orthorhombic ZnSnP14 (#62) by r²SCAN -> single-crystal elastic constant C44 24.0 GPa, single-crystal elastic constant C55 17.3 GPa, single-crystal elastic constant C66 10.4 GPa